Y2ZrN3 in P-3m1 by DFT-r2SCAN → driving force (−ΔE) for reaction with solid copper 0.00 eV per Cu atom, first-stage gravimetric Cu uptake capacity 0.0 %
Ba$_{2}$TaO$_{4}$ in I4/mmm by DFT-r2SCAN (remark: the crystal is unstable) → driving force (−ΔE) for reaction with solid copper 0.08 eV per Cu atom
Ti2Ni2Si3 in Cmcm by DFT-r2SCAN (remark: the crystal is unstable) → driving force (−ΔE) for reaction with solid copper 0.22 eV per Cu atom
Hf$_{2}$Ti$_{2}$N$_{3}$ in C2/m by DFT-r2SCAN → driving force (−ΔE) for reaction with solid copper 0.09 eV per Cu atom, first-stage gravimetric Cu uptake capacity 30.0 %
Y$_{4}$AlN$_{3}$ in P6$_{3}$/mmc by DFT-r2SCAN (remark: the crystal is unstable) → driving force (−ΔE) for reaction with solid copper 1.1 eV per Cu atom
LaMoN$_{3}$ in C2/c by DFT-r2SCAN → driving force (−ΔE) for reaction with solid copper 0.00 eV per Cu atom, first-stage gravimetric Cu uptake capacity 0.0 %
YZr$_{5}$N$_{6}$ in P$\bar{3}$m1 by DFT-r2SCAN → driving force (−ΔE) for reaction with solid copper 0.00 eV per Cu atom, first-stage gravimetric Cu uptake capacity 0.0 %
SrLaN$_{4}$ in C2 by DFT-r2SCAN → driving force (−ΔE) for reaction with solid copper 0.00 eV per Cu atom, first-stage gravimetric Cu uptake capacity 0.0 %
Y$_{4}$GaN$_{3}$ in P6$_{3}$/mmc by DFT-r2SCAN (remark: the crystal is unstable) → driving force (−ΔE) for reaction with solid copper 0.87 eV per Cu atom